Compound	System	Method	Remark	Hf 4f7/2 BE (vs. E$_{vac}$ of the adsorbate-free surface, one-point calibration to experiment) [eV]
bare m-HfO$_{2}$(001) surface	surface Hf atom (bonded to 5 O, and to N of the adsorbate; 0.8 Å below the adsorbate-free surface's top heavy atom) beside intact adsorbed N2H4, adsorbed at a surface density of 0.95 × 10¹⁴ per cm²	PBEsol ΔSCF on r²SCAN+rVV10 geometries	its lab check passed, but had no case like this; the surface is metastable, as it has a lower form; its calibration, in a metal, may not carry over; less sure for a transition metal in a compound	21.91